Computed values

compound & symmetry & method & result \\
\hline
Al6GaAuLa2 & P4mm & r2SCAN & average Bader charge of La 1.42 e; average Bader charge of Au -3.06 e; average Bader charge of Ga -2.04 e; average Bader charge of Al 0.38 e \\
Ce2PS & I41/amd & r2SCAN & average Bader charge of Ce 1.63 e; average Bader charge of P -1.80 e; average Bader charge of S -1.46 e \\
Sc4AuCBi & Cmcm & r2SCAN & average Bader charge of Sc 1.58 e; average Bader charge of Au -2.29 e; average Bader charge of C -2.26 e; average Bader charge of Bi -1.78 e \\
Ga3Cu2La & P6/mmm & r2SCAN & average Bader charge of La 1.43 e; average Bader charge of Cu -0.34 e; average Bader charge of Ga -0.25 e \\
TaCr3Cu2S8 & Pmna & r2SCAN & average Bader charge of Cu 0.61 e; average Bader charge of Cr 1.40 e; average Bader charge of Ta 2.22 e; average Bader charge of S -0.95 e \\
Mo4Co2C & Fd-3m & r2SCAN & average Bader charge of Mo 0.63 e; average Bader charge of Co -0.45 e; average Bader charge of C -1.62 e \\
K3Pr(PO4)2 & P21/m & r2SCAN & average Bader charge of K 0.87 e; average Bader charge of Pr 2.34 e; average Bader charge of P 3.85 e; average Bader charge of O -1.58 e \\
Sn2CuPd4La & R-3m & r2SCAN & average Bader charge of La 1.59 e; average Bader charge of Pd -0.70 e; average Bader charge of Cu 0.22 e; average Bader charge of Sn 0.48 e \\
Ti3CNS & P-3m1 & r2SCAN & average Bader charge of Ti 1.70 e; average Bader charge of C -1.93 e; average Bader charge of N -1.87 e; average Bader charge of S -1.31 e \\
Tl4Br3Cl & P2/c & r²SCAN+rVV10 & average Bader charge of Tl 0.68 e; average Bader charge of Br -0.67 e; average Bader charge of Cl -0.73 e \\
In3Sc5Ca & P63/mcm & r2SCAN & average Bader charge of Ca 1.20 e; average Bader charge of Sc 1.24 e; average Bader charge of In -2.46 e \\
Rb2CuMgCl5 & Cmc21 & r²SCAN+rVV10 & average Bader charge of Rb 0.86 e; average Bader charge of Cu 0.61 e; average Bader charge of Mg 1.74 e; average Bader charge of Cl -0.81 e \\